Calculated properties

Ag1 I2 Li1 (space group No. 115); r2SCAN+rVV10; mass density: 4.60 g cm⁻³; formation energy ΔE_cp relative to the most competing phases: 14 meV atom⁻¹; cohesive energy of the solid: 2.73 eV per atom
rhombohedral perovskite LaCuO3; DFT (PBEsol); mass density: 7.38 g cm⁻³; total DOS at the Fermi energy: 0.28 per eV per atom
Zn(OH)F (space group Pnma); r2SCAN+rVV10; mass density: 4.59 g cm⁻³; formation energy ΔE_cp relative to the most competing phases: 28 meV atom⁻¹; cohesive energy of the solid: 3.76 eV per atom
BiCl3 (bismuth(III) chloride) (space group No. 58); r2SCAN+D4; mass density: 4.35 g cm⁻³; formation energy ΔE_cp relative to the most competing phases: 7 meV atom⁻¹; vs lab value: BiCl3 (Pna21): density 4.75 g/cm³ (given as specific gravity)